Simulation summary

Sn5SSe4 [C2/m], (110) facet, 7.9 Å film | DFT (LDA) | EA: 4.0 eV
Rb2NaIrCl6 (rubidium sodium iridium chloride) [P-3m1], (11-20) facet, 7.0 Å film | DFT (r2SCAN) | EA: 3.1 eV
AgNbSe3 [Cmcm], (100) surface, 3.5 Å film | r²SCAN+SOC | EA: 5.0 eV
SrInAlTe4 (strontium indium aluminum telluride), (100)-oriented slab, about 12 Å thick (on the ordered crystal's own axes), with S for the outermost Te | DFT (r2SCAN) | EA: 4.0 eV
PbSn2Te3 [Immm], (010) surface, 6.3 Å film | SCAN+rVV10 | EA: 3.4 eV
AlPSe3 [R3], two-dimensional crystal, 1 layer | rVV10 (remark: doubtful) | EA: 4.3 eV
Ti2PdS6 (titanium palladium sulfide) [P-1], two-dimensional crystal, 3 layers | HSE06+D3 | EA: 5.1 eV
cadmium metagermanate [C2/c], (001) facet, 5.3 Å film | DFT-PBEsol | EA: 4.8 eV
calcium hafnium sulfide [Pnma], (100) facet, 7.0 Å film | DFT-PBEsol | EA: 4.0 eV
Fe2P2O7 [C2/m], (010) surface, 12.0 Å film | optB88-vdW | EA: 4.4 eV
Y2LuScO6 [P-6m2], (11-20) surface, 5.4 Å film | DFT-PBEsol | EA: 1.9 eV
palladium metaarsenate [P-31m], (11-20) facet, 7.4 Å film | DFT (r2SCAN) | EA: 6.4 eV
SiN2 [Pa-3], (001) facet, 4.4 Å film | hybrid DFT (HSE06) | EA: 2.1 eV
TlNiGaF6 [P312], (11-20) surface, 10.4 Å film | HISS | EA: 2.5 eV
LuH2Br, sheet | DFT (LDA) | EA: 3.4 eV
BeZn2Te3 (beryllium zinc telluride), (100)-oriented slab, about 8 Å thick ({110} on the underlying cubic axes) | DFT-PBEsol | EA: 3.3 eV
Ag3Te [P63/mmc], (0001) surface, 4.7 Å film | DFT (r2SCAN) | EA: 4.0 eV
Al2GeTe [I-42d], (110) facet, 19.0 Å film | PBEsol+D3 | EA: 4.3 eV
SrSnF6 (strontium tin fluoride) [Fm-3m], (001) facet, 4.4 Å film | r²SCAN+D3(BJ) | EA: 2.6 eV
Mg2PbS3 (magnesium lead sulfide), (11-20)-oriented slab, about 8 Å thick (on the ordered crystal's own axes), with Zn for the outermost Pb | HSE03 | EA: 4.2 eV
CdZnSSe [Pmn21], (100) surface, 6.1 Å film | DFT-PBEsol | EA: 3.9 eV
Mg2Pb2Se3Te [P1], (010) facet, 8.3 Å film | DFT (r2SCAN) | EA: 3.4 eV
Ca2MgS3 (calcium magnesium sulfide) [Immm], (001) facet, 11.6 Å film | r²SCAN+D3(BJ) | EA: 1.5 eV
InGaSSe [Pmn21], (100) facet, 3.9 Å film | DFT (LDA) | EA: 4.6 eV